compound  space group  theory  energy loss at the strongest EEL peak by time-dependent density functional theory [eV]
B20 RhSi  P213  time-dependent r²SCAN  23.9
GaAlO₃  R3c, No. 161  time-dependent LDA  24.4
W₃Pt  P6₃/mmc, No. 194  time-dependent r²SCAN  26.6
HfW2N  I4/mmm  time-dependent LDA  24.7
Ru3RhB6  P3m1  time-dependent LDA  27.5
cristobalite-type BAsO4  I-4  time-dependent r²SCAN  25.6
AlSiCN  R3m, No. 160  time-dependent LDA  21.6
AlBC₂  R3̄m, No. 166  time-dependent LDA  22.9
Cs₂LiAlBr₆  Fm3̄m, No. 225  time-dependent LDA  20.0
Li2MgSiS4  Pmn21  time-dependent LDA  17.6
hexagonal lanthanum chloride  -  time-dependent LDA  26.0
Li2CaSn  Fm-3m  time-dependent r²SCAN  12.4